DFT results

ordered In0.5Ga0.5Sb(110) surface (space group I-42d), 11.2 Å film by HSE03 => E_vac − E_VBM 4.77 eV
Sc3RhIn3Sn2 (space group P31m), neutral Rh_Sc, 27-atom cell by hybrid DFT (HSE06) => density of states within about 0.4 eV of the Fermi energy 0.271 states/eV per atom
PdSn4 (space group C2/m), Sb substituting for Sn (site 3 of 3), 1 in 24 by optB88-vdW (remark: doubtful: it includes the strain energy of another functional's geometry) => energy of substitution 0.22 eV
Ti3B4 (space group C2/m), C_B (3-fold site), 1 in 20 by DFT (r2SCAN) => lattice parameter a 4.444 Å, lattice constant b 13.66 Å, cell length c 3.020 Å, ⟨d⟩ from the doped site to its 3 NNs 1.716 Å, ΔV_atom/V_atom -0.759 %
AuCu2Zn, (100) slab, about 8 Å thick, with Ag for the outermost Au by hybrid DFT (HSE06) => work function 4.25 eV
CaAuCu4 (space group F-43m), neutral Ca-on-Au antisite, 24-atom cell, from the pure elements by DFT (r2SCAN) => formation enthalpy 0.97 eV
TiBiSe2(11-20) surface (space group P-6m2), 7.0 Å film by BEEF-vdW => density of states within about 0.2 eV of the Fermi energy 0.450 states/eV per atom, largest atomic spin magnetic moment 0.004 μ_B
Mg3Ir2PtIn3(10-10) surface (space group P-62m), 13.2 Å film by DFT (r2SCAN) => γ_surf 1.18 J/m^2
Ag4Hg2Ge2Te3SSe4 (space group P1) by vdW-DF-cx (remark: doubtful: it includes the strain energy of another functional's geometry) => formation enthalpy -0.08 eV per atom
PdFeTe2 (space group P-3m1) by DFT-LDA (remark: doubtful) => minimum optical phonon frequency ω_min at the Γ point (imaginary modes negative) 83.88 cm-1
Zr2NiIr3 (space group R-3m) by PET-OMat-S (machine-learned potential) => bulk modulus K 218 GPa
Ag5Cd (space group C2/m) by WC => density of states within about 0.4 eV of the Fermi energy 0.276 states/eV per atom
ScCuGe (space group P-62m), (10-10) surface, 22.3 Å film by HISS => calculated energy gap 0.00 eV
Sc3GaO(10-10) surface (space group P6_3/mmc), 15.8 Å film by r2SCAN+rVV10 => γ_surf 1.51 J/m^2
CaLa4Y (space group P4/mmm), (101) surface, 10.7 Å film by DFT (r2SCAN) => γ_surf 0.80 J/m^2
CdHg5SeTe5 (space group P1), neutral Va_Te (site 5 of 5), 24-atom cell, from the pure elements by DFT (r2SCAN) => formation enthalpy 1.17 eV
Ga2BiSb (space group P-4m2) by DFT (r2SCAN) => calculated density 6.418 g/cc, mean NN distance 2.691 Å, mean Sb–neighbor distance (4 nearest neighbors) 2.678 Å, mean Bi–neighbor distance (4 nearest neighbors) 2.729 Å
Sc2Ir6B(111) surface (space group Fm-3m), 4.6 Å film by r2SCAN+SOC => γ_surf 2.42 J/m^2
ScTaO4(010) surface (space group Pmn2_1), 12.6 Å film by DFT (r2SCAN) => calculated energy gap 4.45 eV
ZrAg4, (001) film, about 14 Å thick ({110} on the underlying cubic axes), with Cd for the outermost Ag by DFT (PBEsol) => work function 4.05 eV
Ag4Al5(100) surface (space group P-1), 16.1 Å film by hybrid DFT (HSE06) => density of states within about 0.2 eV of the Fermi energy 0.233 states/eV per atom
TiCu3 (space group P6_3/mmc) by PET-OMAD-S (machine-learned potential) => formation enthalpy -0.02 eV per atom
RuIr(110) surface (space group I4_1/amd), 9.4 Å film by DFT (PBEsol) => density of states within about 0.2 eV of the Fermi energy 1.242 states/eV per atom
Al3VO6 (space group Cm) by DFT (r2SCAN) => largest atomic spin magnetic moment 1.862 μ_B